{"formula": "zirconium orthosilicate", "sg": "I4_1/amd, no. 141", "case": "nearest-neighbor Al_Si–V_O pair, lowest-energy configuration for each charge state", "xc": "DD-r2SCAN", "remark": "the supercell may bias an open shell's anisotropy; not checked against measurements", "dΔE_f/dε for (001) in-plane biaxial strain (positive in tension), q = +2, ε_F = 0 at the VBM [meV/%]": -105, "strain derivative of the defect formation energy for uniaxial stress along [100] (tensile strain positive), charge state +2, E_F at the VBM, minimum over defect orientations [meV/%]": -69, "max ∂E_form/∂ε for [100] uniaxial stress, tension positive, maximum taken over orientations, charge state q = +2, ε_F = VBM [meV/%]": -31}
{"formula": "Si2N2O", "sg": "Cmc21", "case": "C on N's site next to a vacancy of O, in its lowest form at each charge", "xc": "r²SCAN", "remark": "the supercell may bias an open shell's anisotropy; not checked against measurements", "rate of change of formation energy with (001) in-plane biaxial tensile strain at charge 0 [meV/%]": 161, "dE_f/dε (uniaxial stress ∥ [100], tensile ε > 0, q = 0) [meV/%]": 144}
{"formula": "rhombohedral lanthanum aluminum oxide", "sg": "R-3c, no. 167", "case": "nearest-neighbor Hf_Al–H_i pair, lowest-energy configuration for each charge state", "xc": "r²SCAN", "remark": "rough, as the host's stress is far from linear; the supercell may bias an open shell's anisotropy; not checked against measurements", "dΔE_f/dε for (001) in-plane biaxial strain (positive in tension), q = +1, ε_F = 0 at the VBM [meV/%]": -396, "strain derivative of the defect formation energy for uniaxial stress along [100] (tensile strain positive), charge state +1, E_F at the VBM, minimum over defect orientations [meV/%]": -182, "max ∂E_form/∂ε for [100] uniaxial stress, tension positive, maximum taken over orientations, charge state q = +1, ε_F = VBM [meV/%]": -32}
{"formula": "monoclinic hafnium dioxide", "case": "nearest-neighbor Mg_Hf–Ta_Hf pair, lowest-energy configuration for each charge state", "xc": "r²SCAN", "remark": "the supercell may bias an open shell's anisotropy; not checked against measurements", "dΔE_f/dε for (001) in-plane biaxial strain (positive in tension), q = -2, ε_F = 0 at the VBM [meV/%]": -4, "rate of change of formation energy with axial tensile strain, stress applied along [100] only, charge -2, electron chemical potential at the valence band maximum [meV/%]": -84}
{"formula": "α-aluminium oxide", "case": "nearest-neighbor C_Al–Ge_Al pair, lowest-energy configuration for each charge state", "xc": "HSE", "remark": "the supercell may bias an open shell's anisotropy; not checked against measurements", "dΔE_f/dε for (001) in-plane biaxial strain (positive in tension), q = +1, ε_F = 0 at the VBM [meV/%]": 210, "rate of change of formation energy with axial tensile strain, stress applied along [100] only, charge +1, electron chemical potential at the valence band maximum [meV/%]": 74}
{"formula": "cassiterite (stannic oxide)", "case": "Au_Sn center, lowest-energy configuration for each charge state", "xc": "r²SCAN", "remark": "the spin is unsure; the supercell may bias an open shell's anisotropy; not checked against measurements", "dΔE_f/dε for (001) in-plane biaxial strain (positive in tension), q = -1, ε_F = 0 at the VBM [meV/%]": -72, "rate of change of formation energy with axial tensile strain, stress applied along [100] only, charge -1, electron chemical potential at the valence band maximum [meV/%]": -14}
{"formula": "rock-salt magnesia", "case": "nearest-neighbor Na_Mg–Ti_Mg pair, lowest-energy configuration for each charge state", "xc": "DD-r2SCAN", "remark": "the supercell may bias an open shell's anisotropy; not checked against measurements", "(dE_f/dε_∥)_min over orientations, (001) biaxial strain, tension positive, q = 0 [meV/%]": -116, "max. slope of formation energy vs. (001) biaxial tensile strain across orientational variants of the defect, charge 0 [meV/%]": -78, "strain sensitivity of the defect formation energy under [110] uniaxial tensile stress, signed minimum over orientations (q = 0) [meV/%]": -54, "rate of change of the formation energy with uniaxial-stress tensile strain along [110], q = 0, highest value over orientations [meV/%]": -36}
{"formula": "bixbyite indium sesquioxide", "case": "nearest-neighbor Mg_In–N_O pair, lowest-energy configuration for each charge state", "xc": "DD-r2SCAN", "remark": "the supercell may bias an open shell's anisotropy; not checked against measurements", "minimum dE_f/dε over defect orientations for biaxial tensile strain in the (001) plane, q = +2, E_F at the VBM [meV/%]": -79, "maximum dE_f/dε over defect orientations for biaxial tensile strain in the (001) plane, q = +2, E_F at the VBM [meV/%]": 13, "strain derivative of the defect formation energy for uniaxial stress along [110] (tensile strain positive), charge state +2, E_F at the VBM, minimum over defect orientations [meV/%]": -34, "max ∂E_form/∂ε for [110] uniaxial stress, tension positive, maximum taken over orientations, charge state q = +2, ε_F = VBM [meV/%]": 29}
{"formula": "HZO", "sg": "Pc, no. 7", "case": "nearest-neighbor Sr_Hf–W_Hf pair, ordered alloy, lowest-energy configuration for each charge state", "xc": "r²SCAN", "remark": "the supercell may bias an open shell's anisotropy; not checked against measurements", "dΔE_f/dε for (001) in-plane biaxial strain (positive in tension), q = -1, ε_F = 0 at the VBM [meV/%]": -162, "rate of change of formation energy with axial tensile strain, stress applied along [100] only, charge -1, electron chemical potential at the valence band maximum [meV/%]": -23}